Calculated properties

Within PBE+D3(BJ), Sb2SSeTe [R3m] (+1.5% biaxial strain in the (0001) plane) is found to have a lowest optical phonon at the zone centre (negative if imaginary) of 47.49 cm⁻¹. Within MACE-MPA-0 (machine-learned potential), CoMgO2 [P3m1] (remark: not the ground state) is found to have a lowest optical phonon at the zone centre (negative if imaginary) of 52.82 cm⁻¹. rhombohedral elemental antimony was studied in MACE-MPA-0 (machine-learned potential), where its lowest optical phonon at the zone centre (negative if imaginary) equals 123.8 cm⁻¹. Within DFT-PBE, TiZr2SiO8 [Cmm2] is found to have a lowest optical phonon at the zone centre (negative if imaginary) of -75.12 cm⁻¹, a mean electronic relative permittivity of 5.464 and a long-wavelength refractive index (mean over directions) of 2.338. Al2CuPt [Cm] was studied in DFT-PBE, where its lowest optical phonon at the zone centre (negative if imaginary) equals 117.2 cm⁻¹. MoO6W [P4cc] was studied in CHGNet 0.3.0 (machine-learned potential) (remark: doubtful), where its lowest optical phonon at the zone centre (negative if imaginary) equals -93.23 cm⁻¹. Within DFT-PBEsol, wurtzite aluminium antimonide [P63mc] ((0001) biaxial strain, ε_∥ = -4.5%, ε_⊥ = 0) is found to have a lowest optical phonon at the zone centre (negative if imaginary) of 32.96 cm⁻¹, a mean electronic relative permittivity of 11.35 and a long-wavelength refractive index (mean over directions) of 3.369. Experiment gives unstrained AlSb (F-43m) an electronic permittivity of 10.24 (300 K) and a refractive index of 3.18. Within PET-MAD-S 1.6 (machine-learned potential), nickel monosilicide [Pmmn] ((100) plane strained biaxially by +1.2%) is found to have a lowest optical phonon at the zone centre (negative if imaginary) of 175.8 cm⁻¹. Within PBE+D3(BJ), SSeZr [P3m1] (at the lattice parameters of SnSSe) is found to have a lowest optical phonon at the zone centre (negative if imaginary) of 113.4 cm⁻¹. Within MACE-MPA-0 (machine-learned potential), iron(III) phosphide [P63/mmc] (remark: doubtful: it relaxed to a cell whose proportions differ from the given one's by over 8%) is found to have a lowest optical phonon at the zone centre (negative if imaginary) of 193.8 cm⁻¹. Within AM05, Si7Sn [Pm] is found to have a lowest optical phonon at the zone centre (negative if imaginary) of -67.33 cm⁻¹. BaO3Re [P63/mmc] was studied in PET-OMat-S (machine-learned potential), where its lowest optical phonon at the zone centre (negative if imaginary) equals -172.2 cm⁻¹. Cs2AgScF6 [Fm-3m] (on the lattice of Cs2AgGaF6) was studied in MACE-MPA-0 (machine-learned potential), where its lowest optical phonon at the zone centre (negative if imaginary) equals 67.67 cm⁻¹. Within DFT (r2SCAN), GePt2Si [P4/mmm] is found to have a lowest optical phonon at the zone centre (negative if imaginary) of -70.10 cm⁻¹. NaTl-type LiZn was studied in DFT-PBE, where its lowest optical phonon at the zone centre (negative if imaginary) equals 137.8 cm⁻¹. Within DFT-PBEsol, BCsMo2O8 [P-3m1] is found to have a lowest optical phonon at the zone centre (negative if imaginary) of -349.5 cm⁻¹, a mean electronic relative permittivity of 3.449, a long-wavelength refractive index (mean over directions) of 1.857 and a birefringence (extraordinary less ordinary index) of -0.105. Cd2Zr [Fd-3m] was studied in PET-OMat-S (machine-learned potential), where its lowest optical phonon at the zone centre (negative if imaginary) equals 23.17 cm⁻¹. Within DFT-PBEsol, defect chalcopyrite ZnGa2Se4 [I-4] (+1% biaxial strain in the (001) plane) is found to have a lowest optical phonon at the zone centre (negative if imaginary) of 77.14 cm⁻¹, a mean electronic relative permittivity of 7.963 and a long-wavelength refractive index (mean over directions) of 2.822. CdIn2O6Sn [P-6m2] was studied in MACE-MPA-0 (machine-learned potential), where its lowest optical phonon at the zone centre (negative if imaginary) equals -151.6 cm⁻¹. AlGa2P3 [I-4m2] ((001) plane strained biaxially by -1.6%) was studied in GFN1-xTB (tight binding), where its lowest optical phonon at the zone centre (negative if imaginary) equals 86.16 cm⁻¹. Within PET-MAD-S 1.6 (machine-learned potential), Cl2La2P2Sr [Cc] is found to have a lowest optical phonon at the zone centre (negative if imaginary) of 51.76 cm⁻¹. rhombohedral bismuth triselenide ((0001) plane strained biaxially by +2%) was studied in DFT (LDA), where its lowest optical phonon at the zone centre (negative if imaginary) equals 45.33 cm⁻¹. C [R-3m] (-1% biaxial strain in the (0001) plane) was studied in DFT (LDA), where its lowest optical phonon at the zone centre (negative if imaginary) equals 13.09 cm⁻¹. ScBiO2Se [I4mm] was studied in DFT-PBE, where its lowest optical phonon at the zone centre (negative if imaginary) equals 23.73 cm⁻¹, its mean electronic relative permittivity equals 10.57 and its long-wavelength refractive index (mean over directions) equals 3.252. Within PET-OMAD-S (machine-learned potential), a sheet of SbInSe2Te is found to have a lowest optical phonon at the zone centre (negative if imaginary) of 33.46 cm⁻¹. Within DFT-PBEsol, AgAlSeS [I212121] (-3% biaxial strain in the (001) plane, other dimensions held) is found to have a lowest optical phonon at the zone centre (negative if imaginary) of -32.42 cm⁻¹. CdS4Zn3 [Amm2] was studied in SevenNet-l3i5 (machine-learned potential), where its lowest optical phonon at the zone centre (negative if imaginary) equals 31.70 cm⁻¹. MoS2Se2W [P-6m2] (P = 2 GPa) was studied in SevenNet-l3i5+D3(BJ) (machine-learned potential), where its lowest optical phonon at the zone centre (negative if imaginary) equals 23.98 cm⁻¹. Within DFT (r2SCAN), BaSnZr2O6 [Pmm2] is found to have a lowest optical phonon at the zone centre (negative if imaginary) of 27.97 cm⁻¹, a mean electronic relative permittivity of 4.906 and a long-wavelength refractive index (mean over directions) of 2.215. AgAl4RhRu2 [R-3m] was studied in SevenNet-0 (machine-learned potential), where its lowest optical phonon at the zone centre (negative if imaginary) equals 68.67 cm⁻¹. Within DFT-PBEsol, a sheet of Sb2SeTe2 (isotropic in-plane strain of +1.5%) is found to have a lowest optical phonon at the zone centre (negative if imaginary) of 49.58 cm⁻¹. Within revPBE+D3(BJ), cinnabar (mercuric sulfide) ((0001) plane strained biaxially by -1%) is found to have a lowest optical phonon at the zone centre (negative if imaginary) of 34.97 cm⁻¹.